First-principles data

Hf6PtSb2 (P-62m); r2SCAN meta-GGA; minimum directional plasma frequency 1.53 eV; intraband plasma frequency maximised over crystal directions 5.58 eV; plasma frequency along the a axis 1.53 eV; ħω_p,b 1.53 eV; plasma frequency along the c axis 5.58 eV; Fermi velocity (RMS average) 4.47 10⁵ m/s
Ba5SiI4(121) surface (#87); r2SCAN meta-GGA; surface energy σ 0.3 J/m^2
Ta3C2 (#164); r2SCAN meta-GGA; ρ 14.76 g/cm^3; ΔE vs. competing phases 24 meV atom⁻¹; cohesive energy 8.46 eV/atom; DOS(EF) 0.27 per eV per atom
Sn4Pd15Hf (#123); r2SCAN+rVV10, with independent particles; film k at 365 nm 2.83; n_film(365 nm) 1.89
AlGe (#2); r2SCAN meta-GGA; magnetic moment per atom 0.0 Bohr magnetons per atom
Ni5Mn2Ge (#55); r2SCAN meta-GGA; G 80 GPa; Young's modulus (Y) 208 GPa
In7Y (#225); DFT (PBEsol); ω_log 7.6 meV; London penetration depth λL in the clean limit 39 nm; ξ0 (clean limit) 445 nm; Fermi-surface variation of the superconducting energy gap Δ 22 %; λ⟨ω²⟩ 61 meV²
Cu4SrSi (#65); r2SCAN meta-GGA; ρ(300 K) for 8 nm × 8 nm wire (r2SCAN, SOC-corrected where applicable) 18.9 micro-ohm cm; Drude relaxation time at 300 K (r2SCAN, with any spin-orbit correction) 9.6 fs; ρph(77 K) from Ziman's formula (r2SCAN, with any SOC correction) 2.33 micro-ohm cm; r2SCAN plasma frequency 5.87 eV; (1/ρ)(dρ/dT) of the phonon-limited resistivity at 300 K in r2SCAN with any SOC correction 0.363 % per K; maximum-to-minimum directional resistivity ratio from r2SCAN with any spin-orbit coupling correction 2.02
double perovskite TaInCa2O6; Boltzmann equation in r2SCAN; coherence fraction κC/(κP + κC) at 300 K from r2SCAN BTE calculations 11.20 %; max/min LTC anisotropy at 300 K (DFT-r2SCAN + BTE) 1.13; smallest eigenvalue of the κL tensor at 300 K (r2SCAN-BTE) 4.71 W m-1 K-1; mean fractional phonon linewidth at T = 300 K from r²SCAN Boltzmann transport calculations 2.37 %; directionally averaged lattice contribution to the thermal conductivity at 300 K (DFT, r2SCAN) 5 W m-1 K-1
GaSbS4 (#10), temperature: 300, mass of: Ga, mass: 114.8; Boltzmann equation in r2SCAN+rVV10, with Ga's mass set to 114.8; off-diagonal share of the phonon thermal conductivity at 300 K from r2SCAN Boltzmann transport with one atomic species assigned a different mass 3.09 %; four-phonon scattering fraction for heat-carrying modes at 300 K from the Boltzmann transport equation with r2SCAN and an altered atomic mass for one element 4.9 %; phonon mean free path at 50% cumulative lattice thermal conductivity at 300 K (BTE, r2SCAN, one element's mass changed) 43.0 nm; lattice thermal conductivity along the a axis at 300 K from the Boltzmann transport equation in r2SCAN with the atomic mass of one element changed 6.32 W m-1 K-1; r2SCAN lattice thermal conductivity κ_lat in the b direction at 300 K from the Boltzmann transport equation with one element's mass altered 6.70 W m-1 K-1; lattice thermal conductivity along the c axis at 300 K (BTE, r2SCAN, one element's mass modified) 1.69 W m-1 K-1
Hg4TeSe3 (Pmn21); r2SCAN+rVV10; bandwidth of hyperbolic dispersion 0.00 eV; CIELAB chroma C*ab 4; L* 63; red–green coordinate a* 2; colour coordinate b* -3; integrated solar absorptance A_sol of an optically flat surface 69 %
Y4In2O (P21/m); Boltzmann equation in the hybrid HSE06; proportion of lattice thermal conductivity due to interband phonon tunnelling at 300 K (Boltzmann transport, HSE06) 5.73 %; mean phonon Γ/ω (HSE06, 300 K) 1.6 %
Ga2GeSe (I-42d); r2SCANh; total (electronic + ionic) dielectric constant 15
AlKTe2 (#140); B3LYP; high-frequency relative permittivity 5.04; lowest optical phonon frequency at Γ 51 cm⁻¹; ω_max(Γ) with LO–TO splitting 340 cm⁻¹
YRbO2 (#166); Boltzmann equation in r2SCAN; coherence fraction κC/(κP + κC) at 300 K from r2SCAN BTE calculations 1.65 %; max/min LTC anisotropy at 300 K (DFT-r2SCAN + BTE) 1.91; smallest eigenvalue of the κL tensor at 300 K (r2SCAN-BTE) 4.78 W m-1 K-1; mean fractional phonon linewidth at T = 300 K from r²SCAN Boltzmann transport calculations 1.71 %; directionally averaged lattice contribution to the thermal conductivity at 300 K (DFT, r2SCAN) 7.7 W m-1 K-1
dithallium tritelluride (Tl2Te3) (#15); an optimally tuned hybrid (PBE-based, with a spin-orbit correction); theoretical smallest vertical gap minus fundamental gap at the optimally tuned hybrid level 0.09 eV
chalcopyrite AgAlS2 (I-42d); r2SCAN meta-GGA; r2SCAN electronic dielectric constant 5.26
Ta2NbC3 (Immm); r2SCAN meta-GGA; ρ 12.17 g/cm^3; ΔE vs. competing phases 13 meV atom⁻¹; cohesive energy 8.21 eV/atom; DOS(EF) 0.31 per eV per atom
VSiO4 (I41/amd); r2SCAN meta-GGA; E_form -2.6 eV/atom
thortveitite-type scandium pyrogermanate(110) surface; r2SCAN meta-GGA; E_vac − E_VBM 7.7 eV
In3AgAs2Te2 (#115); r2SCANh; magnetic moment per atom 0.0 Bohr magnetons per atom
In4Pd2Mg5 (#14); r2SCAN meta-GGA; bandwidth of hyperbolic dispersion 0.00 eV; CIELAB chroma C*ab 2; L* 89; red–green coordinate a* 0.00; colour coordinate b* 2; minimum plasma frequency over polarization directions 4.07 eV
Al4As2O9 (#55), temperature: 300; HSE06 hybrid DFT; lattice thermal conductivity along the most conductive direction at 300 K from the Boltzmann transport equation with HSE06 20.64 W m-1 K-1; orientation-averaged phonon thermal conductivity at 300 K excluding phonon-isotope scattering (BTE with the HSE06 hybrid functional) 16.22 W m-1 K-1; relative contribution of four-phonon processes to the scattering of heat-carrying modes at 300 K, from the Boltzmann transport equation with HSE06 3.0 %; phonon mean free path at 50% cumulative lattice thermal conductivity at 300 K (BTE, HSE06) 97.5 nm; κph(300 K) along a from HSE06 Boltzmann transport calculations 12.27 W m-1 K-1; HSE06 phonon thermal conductivity in the b direction at 300 K from Boltzmann transport theory 15.52 W m-1 K-1
Cs4Tl2O (R-3m), (10-10) surface; r2SCAN meta-GGA; WF 1.8 eV
LiNbO3-type magnesium metastannate(11-26) surface; r2SCAN meta-GGA (remark: may be polar); surface energy σ 1.9 J/m^2
Sc4GeTe3 (#65); the bands' velocities (r2SCAN, with PBEsol's spin-orbit correction); r²SCAN intraband plasma frequency with spin-orbit coupling correction, if any 3.20 eV
Zr4Sr3BaO12 (#107); r2SCANh; theoretical energy gap including spin-orbit interaction 4.66 eV; ρ 5.60 g/cm^3; ΔE vs. competing phases 26 meV atom⁻¹
Ho4RhTl (F-43m), (111) surface; r2SCAN meta-GGA; surface energy σ 1.1 J/m^2
PbHgLa (#194); r2SCAN meta-GGA; atomic volume 30 Å³/atom
HgY (#221); r2SCAN meta-GGA; r2SCAN electron-phonon resistivity at 300 K in the lowest-resistivity direction 32.14 micro-ohm cm; resistivity anisotropy ρ_max/ρ_min (r2SCAN) 1.00; r2SCAN electron-phonon resistivity at 77 K in the Ziman approximation 7.14 micro-ohm cm; temperature coefficient of the phonon-limited resistivity at 300 K in r2SCAN 0.341 % per K; Drude momentum relaxation time at T = 300 K calculated with r²SCAN 6.4 fs; r2SCAN plasma frequency 4.87 eV
Al5CuW2 (#123); r2SCAN meta-GGA; atomic volume 14 Å³/atom
Rh3W (#194); r2SCAN meta-GGA; magnetic moment per atom 0.0 Bohr magnetons per atom